Simulation summary

## monoclinic hafnium molybdate (C2/c, #15), O self-interstitial (O_i), in the growth that favours it most
r2SCAN with HSE06 band edges results
formation energy with Fermi level at valence band top (charge +2): -1.46 eV
formation energy with Fermi level at valence band top (charge +1): 0.57 eV

## MnPd6Pt2 (C2/m, #12)
DFT-r2SCAN results
field gradient Vzz (Pt): 0.82 ×10²¹ V/m²
field gradient's asymmetry (Pt): 0.15

## Br6Fr2LiYb (Fm-3m, #225)
DFT-HSE06 results
calculated least direct gap: 2.44 eV

## CaIrZn (C2/m, #12)
DFT-r2SCAN results
field gradient Vzz (Ir): -3.36 ×10²¹ V/m²
field gradient's asymmetry (Ir): 0.84

## Ge3N4 (I-43d), at 300 K
DFT-r2SCAN results
frequency below which heat is carried (50%): 95 cm-1
frequency below which heat is carried (90%): 255 cm-1

## CdTe3Zn2 (Cc, #9)
r2SCAN+rVV10 results
rms displacement at 298 K (Te, a): 0.113 Å
rms displacement at 298 K (Te, b): 0.112 Å
rms displacement at 298 K (Te, c): 0.113 Å

## Sr2Bi2O2S3 (C2/m)
r2SCAN shifted to the HSE06 gap + spin-orbit coupling results
onset of direct absorption at 10 per μm: 2.66 eV
direct absorption at 589 nm: 6.4 per μm

## Ag2Cl2F2Hg (C2/m, #12)
DFT-r2SCAN results
field gradient Vzz (Hg): -21.4 ×10²¹ V/m²
field gradient's asymmetry (Hg): 0.09
quadrupole coupling size (Hg): 201 MHz
highest NQR line (Hg): 100 MHz

## CuPdS4 (P-1, #2)
r2SCAN+rVV10 results
formation energy: -0.21 eV per atom

## K4V2O7 (potassium pyrovanadate) (C2/m, #12)
GW (G0W0@r2SCAN) results
calculated band gap: 6.13 eV

## B4CaIr4 (P4_2/n, #86), iridium-193 Mössbauer spectra
DFT-r2SCAN results
quadrupole splitting (Ir): 2.14 mm/s
field gradient Vzz (Ir): 12.9 ×10²¹ V/m²
field gradient's asymmetry (Ir): 0.70

## h-boron nitride (P6_3/mmc, #194), C–vacancy defect pair (CN–VN)
DFT-HSE06 results
binding energy (positive if they attract) (C_N(0) + v_N(+1) → C_N–v_N(+1)): 0.27 eV

## AgAuBi2Sr2 (P-6m2, #187), gold-197 Mössbauer spectra
r2SCAN+rVV10 results
quadrupole splitting (Au): 3.01 mm/s
field gradient Vzz (Au): 28.4 ×10²¹ V/m²
field gradient's asymmetry (Au): 0.00

## AuNaO (I4/mmm, #139)
DFT-r2SCAN results
quadrupole coupling size (Au): 483 MHz
highest NQR line (Au): 243 MHz

## Cu4Mo5O17 (P-1)
r2SCAN + spin-orbit coupling results
remark: The undoped crystal's own electrons and holes change the coefficient by 10 μV/K or more up to 10¹⁸ per cm³ at 600 K and up to 10²⁰ at 900 K, and the second set's often at heavier doping and lower temperature too. Those values, of which some even have their sign reversed, hang on the gap, and on giving electrons and holes the same relaxation time. r2SCAN usually makes a gap too narrow. HSE06 gives these bands a gap of 1.65 eV; The holes are so heavy that they may hop rather than move in bands, which the calculation assumes
undoped Seebeck coefficient (600 K): -270 μV/K
undoped Seebeck coefficient (900 K): -219 μV/K

## ScWN3 (#161), europium substituting for scandium, in equilibrium with the host's decomposition products
r2SCAN with HSE06 band edges results
formation energy with Fermi level at valence band top (charge 0): 0.70 eV

## AsSc2 (P-62m, #189)
DFT-r2SCAN results
Curie temperature: 149 K

## K2MgMo2O8·2H2O (P-1, #2), at 300 K
DFT-r2SCAN results
four phonon percent of heat carrying phonons scattering: 11
tunnelling percent of conductivity: 18

## Sr6ZrO8 (Fm-3m), Nb on Zr's site
r2SCAN with HSE06 band edges results
remark: further charges may be stable
transition level above valence band (+1/0): 4.61 eV
transition level below conduction band (+1/0): 0.69 eV
transition level above valence band (0/-1): 5.06 eV
transition level below conduction band (0/-1): 0.24 eV

## Ba3InS6Y (R-3c, #167), CB electrons
r2SCAN + spin-orbit coupling results
Seebeck coefficient at 300 K (doping 1e+21 per cm³): -78 μV/K

## B2C2Mg (Cmce, #64), C vacancy (VC), site 8f at 0 0.08 0.77
DD-RSH-CAM results
remark: further charges may be stable
transition level above valence band (+2/+1): 0.89 eV
transition level below conduction band (+2/+1): 1.09 eV
transition level above valence band (+1/0): 1.20 eV
transition level below conduction band (+1/0): 0.78 eV

## Ba3Ir4Sn4 (I-43m, #217), iridium-193 Mössbauer spectra
DFT-r2SCAN results
quadrupole splitting (Ir): -0.31 mm/s
field gradient Vzz (Ir): -2.00 ×10²¹ V/m²
field gradient's asymmetry (Ir): 0.00

## F6TiV (R-3, #148)
r2SCAN+U shifted to the HSE06 gap results
efficiency of an ideal solar cell 0.5 μm thick by direct absorption: 22.0 %

## C30H12F6N2O2S4 (P-1, #2)
r2SCAN+rVV10 shifted to the HSE06 gap results
refractive index at 589 nm: 3.48

## Au2MnPd5 (I4/mmm, #139)
DFT-r2SCAN results
quadrupole coupling size (Au): 125 MHz
highest NQR line (Au): 63.7 MHz

## CuTe2Y (P3m1, #156), Ni-on-Cu substitution (NiCu)
DFT-HSE06 results
transition level above valence band (0/-1): 0.76 eV
transition level below conduction band (0/-1): 0.37 eV

## AuCl2I2Rb (P2_1/c, #14)
r2SCAN+rVV10 results
quadrupole coupling size (Au): 127 MHz
highest NQR line (Au): 67.2 MHz

## Cl6CuHgNa2 (P1, #1)
r2SCAN+U+rVV10 results
field gradient Vzz (Hg): -39.7 ×10²¹ V/m²
field gradient's asymmetry (Hg): 0.07

## MnIrAl2 (I4/mmm)
DFT-r2SCAN results
quadrupole coupling size (Ir): 341 MHz
highest NQR line (Ir): 171 MHz

## CuIrTiZn (I-4m2, #119), iridium-193 Mössbauer spectra
DFT-r2SCAN results
quadrupole splitting (Ir): -2.40 mm/s
field gradient Vzz (Ir): -15.6 ×10²¹ V/m²
field gradient's asymmetry (Ir): 0.00

## CsScCrCl6 (C2)
r2SCAN + spin-orbit coupling results
orbital moments (spins along b, Cr): -0.009 μB

## Al3IrTi (Pm-3m, #221), iridium-193 Mössbauer spectra
DFT-r2SCAN results
quadrupole splitting (Ir): -0.25 mm/s
field gradient Vzz (Ir): -1.58 ×10²¹ V/m²
field gradient's asymmetry (Ir): 0.55